NpH3 (P-3m1), +2.4% biaxial strain in the (0001) plane
functional: AM05+SOC
net moment: 0.00 μB/atom

Na₂MgH₄ (I4/mmm, #139)
functional: PET-OMat-S (machine-learned potential)
remark: without LO-TO splitting
top optical phonon: 1460 cm-1

Cd₃HgS₄ (Amm2, #38), +1.5% biaxial strain in the (010) plane
functional: v2-sregTM
onset of strong absorption (10 per μm): 2.404 eV
reflectance at 589 nm: 20.98 %
refractive index at 589 nm: 2.640
extinction coefficient at 589 nm: 0.337
refractive index at 193 nm: 2.195
extinction coefficient at 193 nm: 1.541

Ti4C3Sn (R-3m)
functional: PBEsol+DMFT
largest lasting moment of a d shell in the paramagnet: 0.096 μB
largest instantaneous moment of a d shell: 1.549 μB
mass enhancement of the quasiparticles: 1.106

Rb₂AgRhF₆ (Fm3̄m, #225)
functional: BLYP
remark: doubtful: it includes the strain energy of another functional's geometry
energy of formation: -2.20 eV/atom

Sr2PbH8 (C2/m)
functional: evGW0@r2SCAN
calculated band gap: 2.95 eV

Ba₂Sb₃AsP₂ (P1, #1)
functional: r²SCAN
volume: 31.3 Å³/atom

Mg₄SiGeO₈ (F4̄3m, #216), +1.5% biaxial strain in the (001) plane
functional: TASK
calculated smallest direct gap: 5.879 eV

Y₃Ru₂Zn₄ (C2/m, #12)
functional: HSEsol
volume: 18.9 Å³/atom

HfPtS₄ (I4₁md, #109)
functional: PBEsol+SOC
density of states within about 0.4 eV of the Fermi level: 0.433 states/eV per atom

Si₂CSn (Pmm2, #25)
functional: r²SCAN
volume: 17.4 Å³/atom

Y₂Zn₂Cu (C2/m, #12), on the lattice of La2Zn2Cu
functional: r²SCAN
density of states within about 0.2 eV of the Fermi level: 0.704 states/eV per atom
shear modulus (Hill average): 21.12 GPa
Young's modulus (Hill average): 53.56 GPa
Poisson's ratio (Hill average): 0.268
longitudinal speed of sound in a polycrystal: 3.535 km/s
transverse speed of sound in a polycrystal: 1.990 km/s

Hg₅Cu₃ (P4/mmm, #123)
functional: PBEsol
volume: 17.4 Å³/atom

COTe (R3m, #160)
functional: optB88-vdW
volume: 26.8 Å³/atom

Cs₄TlAs₃ (Pmm2, #25)
functional: r²SCAN
calculated band gap: 0.00 eV

ZrPd₅Ag₂ (I4/mmm, #139)
functional: MGGAC
density of states within about 0.2 eV of the Fermi level: 0.347 states/eV per atom

Lu₃O (P6₃/mcm, #193), -1.6% biaxial strain in the (10-10) plane
functional: HSE06
density of states within about 0.2 eV of the Fermi level: 0.650 states/eV per atom
energy relative to the unstrained cell: 4.868 meV/atom
mean in-plane stress, positive in tension: -2.275 GPa

elpasolite Cs₂NaYBr₆, +0.8% biaxial strain in the (001) plane
functional: rSCAN
calculated band gap: 4.69 eV

MgPb₂Sn₂S₅ (R3m, #160)
functional: mBEEF
remark: doubtful: it includes the strain energy of another functional's geometry
energy of formation: -0.62 eV/atom

PdTl₆ (P4/mmm, #123), on the lattice of PdIn6
functional: LDA+SOC
density of states within about 0.2 eV of the Fermi level: 0.457 states/eV per atom

KClF₆ (R3̄m, #166), +1.6% biaxial strain in the (11-20) plane
functional: HSE06+BSE
binding energy of the lowest direct exciton: 2.836 eV
energy of the lowest bright exciton: 2.446 eV

Ti₅Mo₄Ru (P4/mmm, #123)
functional: MACE-MPA-0 (machine-learned potential)
shear modulus (Hill average): 25.18 GPa
Young's modulus (Hill average): 71.39 GPa
elastic constant C11: 211.6 GPa
elastic constant C12: 120.8 GPa
elastic constant C13: 99.59 GPa
elastic constant C33: 231.8 GPa

Nb₅Mo (P4/mmm, #123), +3.6% shear strain between [001] and [110]
functional: MACE-MPA-0 (machine-learned potential)
energy relative to the unstrained cell: -0.112 meV/atom
shear stress: 0.019 GPa

Hf₃Pd₄Si₄ (Immm, #71)
functional: r2SCAN+rVV10
energy of formation: -0.87 eV/atom